Crystal; System; Method; Remark; E_TS relative to the separated reactants [eV]; Activation barrier from the adsorbed state [eV]; Reaction energy from the separated reactants to the adsorbed products [eV]; Reaction energy from the separated reactants to the separated products [eV]
a-SiO₂ with an OH site density of 4.1 sites/nm²; "reaction O-H* + MoO2Cl2 → O-MoO2Cl* + HCl at a full inhibitor layer of dichlorodimethylsilane (bound by SiMe2Cl2 + H* → SiC2H6Cl* + HCl; 2.8 per nm²), 1.45 nm² supercell"; optB88-vdW//r2SCAN+rVV10; "not checked against measurements; one patch of a glass that a learned potential made; the slab has a lower form"; 0.38; 0.93; 0.17; 0.23